Calculated properties

* α-cristobalite SiO$_{2}$(101) with single silanols (one OH per surface Si) at 4.9 per nm², reaction O-VO(OiPr)2* + H2O → O-V(OH)2(OiPr)2* (addition across a double bond; following O-H* + VO(OiPr)3 → O-VO(OiPr)2* + iPrOH; the grafted V is bonded to one O of the surface), 1.63 nm² cell: ωB97M-V//r²SCAN+rVV10 (remark: not checked against measurements) adsorption energy before reaction (negative if bound) -0.66 eV, reaction energy (from the separated reactants to the product) 0.55 eV, reaction energy (from the separated reactants to the product, at the best site found) 0.38 eV